Calculated properties

At the r²SCAN level, Ga<sub>3</sub>PdNi<sub>2</sub> (P4/mmm, No. 123) shows an interband contribution to ε<sub>2</sub> at 3 eV of 8.5 and an interband contribution to ε<sub>2</sub> at 5 eV of 11.